HSE06 predicts that calcium-site indium (In_Ca) in tetragonal CaSO₄ (No. 88) (1 in 8) has a computed widest gap near the Fermi level of 3.518 eV, a computed gap between filled and empty levels of 0.904 eV, a net spin moment of the cell of 1 μB and a largest spin moment on one atom of 0.427 μB.
PBEsol gives lead-site germanium (Ge_Pb) in cubic Y₃PbC (No. 221) (1 in 8) a density of states within about 0.4 eV of the Fermi level of 0.427 states/eV per atom.